Relaxed structures from a DFT study of Li on Ga's site at the threading edge (a-type) dislocation in GaN (P63mc)

They can include metastable forms and reference structures, such as a clean host or a free molecule. Learned potentials proposed many of the starting structures, and made any amorphous part.

The defect in the dipole's cell (Ga339LiN340), relaxed in r2SCAN:
680
Lattice="27.1054 0 -0.0001 1.511 27.6512 -0.0001 0 0 10.3674" pbc="T T T"
Ga 22.862 1.61 -0.001
Ga 4.124 4.734 -0.001
Ga 7.868 4.752 0
Ga 17.971 9.805 0.002
Ga 21.072 9.768 0.003
Ga 24.166 9.845 0.004
Ga 14.909 9.946 -0.001
Ga 27.197 10.041 0.002
Ga 11.894 10.131 -0.001
Ga 19.515 12.538 0.006
Ga 22.578 12.555 0.008
Ga 16.496 12.697 0
Ga 25.592 12.755 0.004
Ga 1.445 13.057 0
Ga 21.033 15.244 0.016
Ga 18.054 15.433 0.003
Ga 24.027 15.442 0.01
Ga 15.073 15.659 -0.001
Ga 26.983 15.766 0.004
Ga 2.896 15.976 0.002
Ga 9.048 16.018 0
Ga 5.97 16.059 0
Ga 22.444 18.047 0.045
Ga 19.655 18.131 0.011
Ga 25.336 18.476 0.012
Ga 1.274 18.687 0.005
Ga 4.378 18.799 0.002
Ga 7.508 18.819 0
Ga 10.626 18.751 -0.001
Li 18.832 21.198 0.037
Ga 23.25 21.168 0.025
Ga 26.511 21.344 0.004
Ga 2.657 21.494 -0.001
Ga 20.97 23.722 0.011
Ga 17.576 23.881 0
Ga 24.538 23.926 0.007
Ga 27.95 24.107 0.001
Ga 22.72 26.51 0.002
Ga 15.942 26.662 0.001
Ga 26.139 26.669 0.001
Ga 2.444 26.845 -0.001
N 17.976 9.816 1.946
N 21.077 9.778 1.947
N 24.17 9.857 1.947
N 14.906 9.957 1.947
N 11.876 10.147 1.944
N 27.211 10.054 1.944
N 3.034 10.379 1.924
N 8.942 10.421 1.923
N 5.987 10.653 1.9
N 19.526 12.56 1.94
N 22.573 12.579 1.941
N 16.504 12.708 1.941
N 25.582 12.773 1.942
N 13.508 12.916 1.943
N 1.434 13.07 1.938
N 10.532 13.138 1.937
N 4.436 13.297 1.93
N 7.525 13.318 1.929
N 21.037 15.292 1.933
N 18.051 15.436 1.935
N 24.023 15.467 1.94
N 15.082 15.682 1.943
N 26.971 15.785 1.944
N 12.087 15.881 1.94
N 2.883 15.993 1.941
N 9.056 16.034 1.939
N 5.968 16.072 1.939
N 19.582 18.121 1.909
N 22.489 18.119 1.937
N 16.69 18.442 1.942
N 25.36 18.499 1.946
N 13.682 18.622 1.937
N 1.282 18.698 1.945
N 4.38 18.804 1.945
N 7.508 18.823 1.945
N 10.621 18.759 1.943
N 23.46 21.174 1.943
N 15.487 21.299 1.945
N 12.311 21.45 1.949
N 19.523 1.535 1.964
N 16.191 1.591 1.965
N 22.862 1.58 1.965
N 26.252 1.728 1.963
N 12.815 1.751 1.964
N 2.561 1.911 1.966
N 9.42 1.927 1.966
N 5.994 2.088 1.972
N 17.881 4.28 1.959
N 21.166 4.266 1.959
N 24.475 4.337 1.96
N 14.585 4.374 1.96
N 0.732 4.496 1.962
N 11.24 4.538 1.963
N 4.168 4.708 1.971
N 7.817 4.728 1.972
N 19.524 7.009 1.954
N 22.734 7.03 1.954
N 16.322 7.075 1.954
N 25.957 7.145 1.955
N 13.119 7.215 1.955
N 2.093 7.362 1.952
N 9.89 7.415 1.952
N 5.211 7.798 1.95
N 6.78 7.809 1.951
N 18.568 21.171 2.017
N 26.574 21.342 1.953
N 2.675 21.485 1.952
N 9.111 21.539 1.951
N 5.896 21.553 1.952
N 21.043 23.651 1.992
N 17.505 23.901 1.97
N 24.556 23.902 1.97
N 14.135 24.065 1.957
N 27.954 24.082 1.961
N 4.197 24.224 1.959
N 10.807 24.212 1.958
N 7.506 24.27 1.958
N 19.352 26.466 1.968
N 22.722 26.471 1.974
N 15.935 26.645 1.967
N 26.142 26.639 1.965
N 2.443 26.815 1.963
N 12.553 26.816 1.962
N 5.83 26.968 1.965
N 9.179 26.969 1.964
Ga 19.89 19.982 2.435
Ga 22.126 19.952 2.498
Ga 17.849 0.673 2.589
Ga 21.193 0.677 2.592
Ga 14.469 0.828 2.592
Ga 24.586 0.827 2.592
Ga 0.889 1.002 2.592
Ga 11.085 1.003 2.592
Ga 4.309 1.171 2.589
Ga 7.682 1.172 2.589
Ga 16.215 3.437 2.591
Ga 19.519 3.381 2.591
Ga 22.832 3.425 2.592
Ga 12.879 3.589 2.591
Ga 26.187 3.566 2.592
Ga 2.485 3.751 2.595
Ga 9.499 3.769 2.595
Ga 5.997 3.966 2.596
Ga 17.906 6.121 2.592
Ga 21.134 6.106 2.592
Ga 14.684 6.216 2.591
Ga 24.375 6.176 2.592
Ga 0.531 6.331 2.591
Ga 11.448 6.378 2.59
Ga 3.82 6.531 2.591
Ga 8.175 6.554 2.592
Ga 19.517 8.846 2.595
Ga 16.399 8.915 2.594
Ga 22.649 8.865 2.596
Ga 25.758 8.978 2.597
Ga 13.322 9.058 2.594
Ga 1.702 9.185 2.597
Ga 10.29 9.248 2.595
Ga 4.611 9.554 2.589
Ga 7.378 9.572 2.588
Ga 17.975 11.647 2.594
Ga 21.054 11.603 2.596
Ga 24.131 11.685 2.597
Ga 14.944 11.801 2.592
Ga 27.155 11.893 2.594
Ga 11.944 11.998 2.591
Ga 3.008 12.198 2.592
Ga 8.973 12.243 2.59
Ga 5.988 12.409 2.591
Ga 19.504 14.374 2.594
Ga 22.572 14.391 2.597
Ga 16.497 14.543 2.589
Ga 25.587 14.599 2.594
Ga 13.522 14.766 2.589
Ga 1.44 14.899 2.593
Ga 10.529 14.972 2.589
Ga 4.447 15.1 2.593
Ga 7.507 15.122 2.592
Ga 21.02 17.089 2.586
Ga 18.052 17.265 2.579
Ga 24.022 17.28 2.599
Ga 15.131 17.537 2.583
Ga 26.939 17.62 2.595
Ga 12.117 17.722 2.587
Ga 2.862 17.816 2.594
Ga 5.953 17.893 2.592
Ga 9.053 17.859 2.59
Ga 17.001 20.285 2.586
Ga 25.077 20.318 2.597
Ga 13.863 20.458 2.575
Ga 28.222 20.523 2.588
Ga 4.307 20.632 2.588
Ga 10.693 20.591 2.585
Ga 7.505 20.653 2.588
Ga 19.129 22.89 2.59
Ga 22.884 22.952 2.587
Ga 15.77 23.119 2.57
Ga 26.311 23.166 2.583
Ga 2.562 23.316 2.587
Ga 12.438 23.28 2.583
Ga 5.866 23.387 2.588
Ga 9.147 23.374 2.586
Ga 21.029 25.548 2.588
Ga 17.597 25.721 2.588
Ga 24.469 25.738 2.591
Ga 14.208 25.895 2.588
Ga 27.885 25.916 2.59
Ga 4.168 26.065 2.589
Ga 7.508 26.112 2.588
Ga 10.839 26.052 2.588
N 17.911 6.128 4.545
N 21.128 6.114 4.546
N 14.708 6.218 4.544
N 24.35 6.183 4.544
N 0.449 6.324 4.54
N 11.533 6.366 4.54
N 3.562 6.491 4.52
N 8.436 6.512 4.521
N 19.515 8.842 4.539
N 16.401 8.906 4.538
N 22.643 8.862 4.539
N 13.34 9.043 4.536
N 25.742 8.969 4.537
N 1.663 9.167 4.532
N 10.332 9.224 4.532
N 4.538 9.54 4.501
N 7.453 9.558 4.501
N 17.966 11.63 4.533
N 21.055 11.592 4.535
N 24.14 11.672 4.535
N 14.938 11.784 4.534
N 27.158 11.881 4.535
N 11.941 11.978 4.534
N 3.003 12.195 4.524
N 8.978 12.236 4.523
N 5.988 12.374 4.511
N 19.498 14.345 4.525
N 22.584 14.367 4.528
N 16.495 14.529 4.529
N 25.59 14.594 4.533
N 13.515 14.745 4.534
N 1.441 14.891 4.533
N 10.522 14.959 4.531
N 4.451 15.085 4.528
N 7.498 15.106 4.527
N 21.027 17.013 4.508
N 18.093 17.251 4.517
N 23.991 17.283 4.531
N 15.145 17.513 4.53
N 26.915 17.614 4.54
N 12.119 17.709 4.535
N 2.852 17.809 4.537
N 9.047 17.85 4.535
N 5.946 17.887 4.536
N 20.259 19.862 4.548
N 13.902 20.45 4.539
N 28.172 20.523 4.547
N 4.289 20.636 4.545
N 10.701 20.591 4.543
N 7.5 20.656 4.543
N 15.784 23.133 4.546
N 12.44 23.294 4.549
N 5.861 23.401 4.549
N 9.144 23.387 4.549
N 17.846 0.702 4.558
N 21.198 0.705 4.559
N 14.47 0.854 4.556
N 24.586 0.853 4.555
N 0.887 1.03 4.556
N 11.084 1.029 4.557
N 4.313 1.205 4.56
N 7.675 1.205 4.56
N 19.519 3.399 4.553
N 22.83 3.445 4.552
N 16.216 3.456 4.552
N 12.887 3.605 4.553
N 26.178 3.585 4.552
N 2.471 3.766 4.559
N 9.511 3.781 4.56
N 5.995 4.027 4.572
N 21.819 19.867 4.55
N 17.13 20.247 4.575
N 24.924 20.309 4.56
N 19.215 22.957 4.586
N 22.861 22.958 4.564
N 26.295 23.175 4.553
N 2.553 23.332 4.551
N 21.035 25.591 4.567
N 17.604 25.747 4.56
N 24.467 25.757 4.56
N 14.207 25.921 4.554
N 27.882 25.941 4.555
N 4.169 26.092 4.555
N 7.505 26.134 4.553
N 10.833 26.078 4.554
Ga 4.885 7.715 5.085
Ga 7.111 7.732 5.086
Ga 16.187 1.613 5.182
Ga 19.519 1.555 5.183
Ga 22.859 1.605 5.182
Ga 12.82 1.769 5.183
Ga 26.248 1.754 5.182
Ga 2.557 1.935 5.182
Ga 9.428 1.945 5.182
Ga 5.997 2.12 5.179
Ga 17.88 4.292 5.181
Ga 21.161 4.28 5.182
Ga 14.591 4.385 5.179
Ga 24.466 4.353 5.18
Ga 0.712 4.508 5.177
Ga 11.263 4.545 5.177
Ga 4.123 4.734 5.183
Ga 7.868 4.753 5.184
Ga 19.52 7.011 5.182
Ga 22.719 7.033 5.182
Ga 16.332 7.074 5.181
Ga 25.912 7.144 5.18
Ga 13.166 7.211 5.178
Ga 1.947 7.351 5.179
Ga 10.042 7.402 5.179
Ga 17.971 9.805 5.185
Ga 21.072 9.768 5.186
Ga 24.165 9.846 5.187
Ga 14.909 9.946 5.183
Ga 27.196 10.043 5.185
Ga 11.894 10.132 5.182
Ga 3.013 10.376 5.179
Ga 8.969 10.418 5.178
Ga 5.99 10.577 5.166
Ga 19.515 12.539 5.186
Ga 22.577 12.558 5.189
Ga 16.495 12.697 5.182
Ga 25.589 12.759 5.186
Ga 13.5 12.899 5.181
Ga 1.444 13.058 5.184
Ga 10.527 13.127 5.181
Ga 4.452 13.268 5.182
Ga 7.515 13.289 5.181
Ga 21.031 15.251 5.185
Ga 18.051 15.428 5.176
Ga 24.017 15.454 5.183
Ga 15.076 15.668 5.179
Ga 26.979 15.768 5.186
Ga 12.081 15.868 5.182
Ga 2.895 15.976 5.186
Ga 9.048 16.018 5.183
Ga 5.969 16.059 5.184
Ga 19.641 18.125 5.168
Ga 22.41 18.112 5.15
Ga 16.726 18.421 5.176
Ga 25.325 18.483 5.188
Ga 13.703 18.611 5.181
Ga 1.269 18.688 5.186
Ga 4.376 18.799 5.185
Ga 7.507 18.818 5.184
Ga 10.626 18.75 5.183
Ga 18.864 21.119 5.166
Ga 23.185 21.142 5.168
Ga 15.576 21.293 5.168
Ga 26.498 21.345 5.17
Ga 12.343 21.449 5.177
Ga 2.654 21.493 5.181
Ga 9.119 21.544 5.181
Ga 5.892 21.56 5.182
Ga 21.016 23.716 5.192
Ga 17.528 23.9 5.19
Ga 24.537 23.918 5.185
Ga 14.15 24.076 5.179
Ga 27.947 24.106 5.182
Ga 4.198 24.245 5.181
Ga 10.813 24.227 5.18
Ga 7.509 24.285 5.181
Ga 19.342 26.496 5.185
Ga 22.715 26.501 5.184
Ga 15.942 26.662 5.185
Ga 26.137 26.667 5.184
Ga 2.443 26.844 5.182
Ga 12.557 26.837 5.182
Ga 5.836 26.994 5.181
Ga 9.178 26.991 5.181
N 19.522 1.532 7.148
N 16.192 1.589 7.148
N 22.862 1.579 7.148
N 12.816 1.748 7.147
N 26.251 1.726 7.147
N 2.56 1.91 7.149
N 9.421 1.926 7.15
N 17.881 4.279 7.143
N 21.165 4.265 7.143
N 24.475 4.336 7.144
N 14.585 4.372 7.144
N 0.732 4.495 7.146
N 11.241 4.537 7.147
N 19.523 7.008 7.137
N 22.734 7.029 7.138
N 16.321 7.074 7.138
N 25.957 7.144 7.138
N 13.12 7.215 7.138
N 2.093 7.362 7.136
N 9.891 7.415 7.136
N 5.211 7.798 7.134
N 6.78 7.81 7.135
N 17.976 9.813 7.13
N 21.077 9.775 7.13
N 24.17 9.856 7.13
N 14.906 9.957 7.13
N 11.876 10.147 7.128
N 27.21 10.055 7.128
N 3.033 10.38 7.108
N 8.942 10.422 7.107
N 5.987 10.653 7.083
N 19.525 12.552 7.122
N 22.572 12.573 7.124
N 16.506 12.709 7.125
N 25.579 12.773 7.125
N 13.508 12.916 7.126
N 1.432 13.072 7.122
N 10.532 13.139 7.12
N 4.435 13.298 7.113
N 7.525 13.318 7.113
N 21.033 15.275 7.109
N 18.058 15.432 7.113
N 24.013 15.46 7.116
N 15.085 15.681 7.123
N 26.963 15.788 7.128
N 12.089 15.883 7.124
N 2.88 15.995 7.124
N 9.057 16.035 7.122
N 5.966 16.073 7.123
N 19.605 18.128 7.111
N 22.443 18.088 7.086
N 16.702 18.421 7.108
N 25.335 18.499 7.132
N 13.691 18.624 7.125
N 1.271 18.7 7.128
N 4.376 18.804 7.129
N 7.507 18.823 7.128
N 10.623 18.76 7.126
N 18.697 21.153 7.126
N 23.342 21.157 7.124
N 15.493 21.312 7.114
N 12.316 21.449 7.13
N 26.563 21.352 7.125
N 2.67 21.486 7.135
N 9.112 21.539 7.134
N 5.894 21.552 7.135
N 17.509 23.877 7.148
N 14.136 24.063 7.142
N 27.952 24.081 7.144
N 4.196 24.224 7.143
N 10.807 24.211 7.141
N 7.506 24.269 7.142
N 15.939 26.637 7.148
N 26.14 26.633 7.148
N 2.442 26.814 7.146
N 12.553 26.815 7.146
N 5.83 26.968 7.148
N 9.179 26.968 7.148
N 5.994 2.088 7.156
N 4.168 4.708 7.154
N 7.817 4.728 7.155
N 21.06 23.652 7.162
N 24.547 23.884 7.153
N 19.352 26.46 7.156
N 22.722 26.468 7.153
Ga 17.848 0.671 7.777
Ga 21.195 0.677 7.777
Ga 14.471 0.824 7.777
Ga 24.584 0.824 7.775
Ga 0.889 1.002 7.776
Ga 11.085 1.002 7.776
Ga 4.309 1.171 7.773
Ga 7.682 1.172 7.773
Ga 16.215 3.436 7.775
Ga 19.519 3.379 7.776
Ga 22.832 3.424 7.775
Ga 12.88 3.587 7.775
Ga 26.186 3.564 7.775
Ga 2.485 3.751 7.779
Ga 9.499 3.768 7.779
Ga 5.997 3.966 7.779
Ga 17.906 6.12 7.776
Ga 21.134 6.105 7.776
Ga 14.683 6.215 7.775
Ga 24.375 6.175 7.776
Ga 0.531 6.331 7.774
Ga 11.448 6.378 7.773
Ga 3.82 6.531 7.775
Ga 8.175 6.554 7.776
Ga 19.517 8.844 7.779
Ga 16.398 8.914 7.778
Ga 22.649 8.863 7.78
Ga 25.759 8.977 7.78
Ga 13.322 9.058 7.778
Ga 1.702 9.186 7.78
Ga 10.29 9.248 7.779
Ga 4.611 9.555 7.772
Ga 7.378 9.572 7.771
Ga 17.974 11.642 7.779
Ga 21.054 11.598 7.781
Ga 24.132 11.682 7.781
Ga 14.944 11.801 7.776
Ga 27.154 11.893 7.777
Ga 11.945 11.998 7.774
Ga 3.007 12.2 7.776
Ga 8.973 12.243 7.774
Ga 5.988 12.409 7.774
Ga 19.502 14.358 7.781
Ga 22.57 14.378 7.784
Ga 16.497 14.541 7.774
Ga 25.585 14.596 7.778
Ga 13.523 14.765 7.773
Ga 1.436 14.901 7.777
Ga 10.53 14.973 7.774
Ga 4.445 15.102 7.777
Ga 7.507 15.123 7.776
Ga 21.01 17.035 7.795
Ga 18.04 17.234 7.775
Ga 24.024 17.249 7.777
Ga 15.128 17.528 7.777
Ga 26.933 17.621 7.78
Ga 12.119 17.723 7.773
Ga 2.857 17.817 7.777
Ga 5.951 17.894 7.775
Ga 9.054 17.86 7.774
Ga 16.924 20.251 7.791
Ga 25.107 20.326 7.774
Ga 13.859 20.459 7.774
Ga 28.221 20.524 7.772
Ga 4.306 20.632 7.772
Ga 10.694 20.592 7.77
Ga 7.505 20.653 7.772
Ga 19.166 22.951 7.842
Ga 22.872 22.97 7.794
Ga 15.767 23.126 7.778
Ga 26.313 23.175 7.774
Ga 2.562 23.317 7.771
Ga 12.437 23.281 7.77
Ga 5.865 23.387 7.771
Ga 9.147 23.373 7.771
Ga 21.034 25.555 7.786
Ga 17.597 25.71 7.786
Ga 24.467 25.733 7.773
Ga 14.208 25.895 7.775
Ga 27.885 25.916 7.774
Ga 4.168 26.065 7.773
Ga 7.508 26.112 7.772
Ga 10.839 26.052 7.772
Ga 22.419 19.753 7.868
Ga 19.639 19.814 7.951
N 17.846 0.706 9.742
N 21.205 0.714 9.742
N 14.466 0.858 9.74
N 24.588 0.855 9.739
N 0.888 1.031 9.74
N 11.084 1.028 9.74
N 4.313 1.205 9.744
N 7.675 1.205 9.744
N 19.52 3.401 9.736
N 22.832 3.449 9.736
N 16.216 3.457 9.736
N 12.886 3.606 9.736
N 26.179 3.586 9.736
N 2.471 3.766 9.743
N 9.511 3.781 9.744
N 17.911 6.128 9.729
N 21.128 6.115 9.729
N 14.708 6.218 9.727
N 24.351 6.184 9.728
N 0.449 6.324 9.724
N 11.532 6.367 9.724
N 3.563 6.49 9.704
N 8.436 6.511 9.705
N 19.515 8.842 9.723
N 16.402 8.906 9.722
N 22.644 8.862 9.723
N 13.34 9.043 9.72
N 25.743 8.968 9.72
N 1.664 9.166 9.715
N 10.331 9.224 9.715
N 4.539 9.54 9.684
N 7.453 9.557 9.685
N 17.967 11.63 9.717
N 21.055 11.591 9.719
N 24.14 11.671 9.719
N 14.939 11.784 9.718
N 27.161 11.878 9.718
N 11.94 11.976 9.718
N 3.004 12.194 9.707
N 8.977 12.236 9.706
N 5.988 12.373 9.695
N 19.499 14.346 9.71
N 22.587 14.365 9.714
N 16.5 14.53 9.713
N 25.596 14.587 9.715
N 13.512 14.738 9.717
N 1.444 14.89 9.716
N 10.521 14.959 9.715
N 4.451 15.085 9.711
N 7.499 15.106 9.711
N 21.043 17.009 9.7
N 18.102 17.255 9.7
N 24.011 17.266 9.701
N 15.137 17.49 9.717
N 26.923 17.611 9.721
N 12.117 17.707 9.718
N 2.854 17.808 9.72
N 9.047 17.849 9.719
N 5.946 17.887 9.719
N 21.935 19.816 9.698
N 20.387 19.891 9.695
N 17.054 20.181 9.684
N 24.945 20.304 9.722
N 13.888 20.454 9.728
N 28.177 20.523 9.729
N 4.291 20.636 9.728
N 10.696 20.591 9.726
N 7.498 20.656 9.727
N 15.793 23.128 9.741
N 19.246 23.087 9.732
N 26.298 23.173 9.74
N 2.554 23.332 9.735
N 12.44 23.295 9.733
N 5.861 23.402 9.733
N 9.144 23.388 9.732
N 17.591 25.76 9.747
N 24.472 25.761 9.74
N 14.206 25.919 9.739
N 27.884 25.942 9.738
N 4.17 26.092 9.738
N 7.505 26.134 9.737
N 10.832 26.078 9.738
N 5.995 4.027 9.756
N 22.865 22.961 9.757
N 21.059 25.619 9.756
Ga 4.885 7.715 10.268
Ga 7.111 7.732 10.27
Ga 16.186 1.612 10.365
Ga 19.52 1.555 10.365
Ga 12.819 1.77 10.366
Ga 26.249 1.755 10.366
Ga 2.557 1.935 10.365
Ga 9.428 1.945 10.365
Ga 5.997 2.12 10.363
Ga 17.88 4.292 10.365
Ga 21.162 4.28 10.365
Ga 14.59 4.385 10.363
Ga 24.467 4.355 10.364
Ga 0.713 4.508 10.361
Ga 11.262 4.546 10.36
Ga 19.52 7.011 10.366
Ga 22.72 7.033 10.366
Ga 16.332 7.074 10.364
Ga 25.912 7.144 10.364
Ga 13.166 7.211 10.361
Ga 1.948 7.351 10.363
Ga 10.042 7.402 10.362
Ga 3.014 10.376 10.362
Ga 8.969 10.418 10.361
Ga 5.99 10.576 10.35
Ga 13.498 12.895 10.366
Ga 10.527 13.127 10.365
Ga 4.453 13.268 10.366
Ga 7.515 13.289 10.365
Ga 12.082 15.867 10.365
Ga 16.716 18.43 10.36
Ga 13.705 18.61 10.361
Ga 15.61 21.268 10.355
Ga 12.34 21.449 10.363
Ga 9.118 21.544 10.365
Ga 5.893 21.56 10.366
Ga 14.16 24.069 10.363
Ga 4.199 24.246 10.366
Ga 10.814 24.227 10.364
Ga 7.509 24.286 10.365
Ga 19.342 26.492 10.361
Ga 12.558 26.835 10.366
Ga 5.837 26.994 10.365
Ga 9.179 26.991 10.364
